RPBE//r2SCAN+rVV10 predicts that the etch step (*Ge)3Ge(NH2) + HF(g) → (*Ge)2GeF(NH2) + *GeH (HF breaking the Ge-Ge back bond) on mono-H-terminated Ge(111), one H per top-layer Ge (in-plane supercell area: 1.25 nm2) (remark: r2SCAN+rVV10 missed its lab check on barriers; a higher saddle may lie on the way; a lower path may exist) has an activation energy from the adsorbed state of 2.43 eV, a transition state energy with respect to the separated reactants of 2.07 eV and a transition-state energy relative to the final state, E_TS − E_FS of 1.20 eV.
rev-vdW-DF2 gives a bilayer of ZrSSe (S-Zr-Se from the bottom) on GaSe in AbbA BcA stacking (sites lettered from the bottom, anions in capitals, strained to a common lattice) (remark: not checked against measurements) a valence-band maximum (VBM) vs. vacuum above the slab of -6.033 eV and an E_CBM − E_vac (top side) of -5.370 eV.